First-principles data

formula & theory & Si-O bond length to the leaving ligand in the reactant [Å] & total Wiberg-Mayer bond index to the leaving ligand & relaxed force constant of the bond that breaks [N/m] & Bader charge of the leaving ligand in the reactant [e] & electronic dissociation energy to unrelaxed fragments [kJ/mol] \\
\hline
gas-phase reaction Si(OMe)3(OSiH3) → Si(OMe)2(OSiH3) + OMe & PBE0-D3(BJ) & 1.626 & 0.76 & 489 & -0.82 & 513 \\
gas-phase reaction Si(OMe)3(OEt) → Si(OMe)3 + OEt & PBE0-D3(BJ) & 1.623 & 0.78 & 498 & -0.81 & 518 \\